Crystal	Case	Theory	Remark	Result
β-Si3N4(0001) with 6.0 OH and 6.0 NH per nm²	reaction O-[C3H9Si]* + MoO2Cl2 → O-MoOCl2(O[C3H9Si])* at a full inhibitor layer of (dimethylamino)trimethylsilane (bound by SiMe3(NMe2) + H* → SiC3H9* + C2H7N; 2.0 per nm²), less one molecule per cell,, 1.50 nm² cell, gas at 10 Pa	transition-state theory on optB88-vdW//r²SCAN+rVV10	not checked against measurements; an unconfirmed saddle; the slab has a lower form; with estimated vibrations	base-10 logarithm of the per-site net rate in s⁻¹ at 250 °C, assuming no competing reactions -17.3; base-10 logarithm of the per-site net rate in s⁻¹ at 400 °C, assuming no competing reactions -13.5; base-10 logarithm of the per-site net rate in s⁻¹ at 550 °C, assuming no competing reactions -11.0
α-cristobalite SiO2(101) surface with a single-silanol density of 4.9 nm⁻²	reaction O-SiH2(NHtBu)* + H → O-SiH2* + tBuNH2 (ligand's removal by a hydrogen atom; following O-H* + SiH2(NHtBu)2 → O-SiH2(NHtBu)* + tBuNH2; the grafted Si is bonded to one O of the surface), slab model with a 1.63 nm² lateral cell	HSE06-D3(BJ)//r²SCAN+rVV10 with a CCSD(T) cluster correction	not checked against measurements	adsorption energy prior to reaction, negative for binding -0.02 eV; E_rxn (separated products vs. separated reactants) 0.63 eV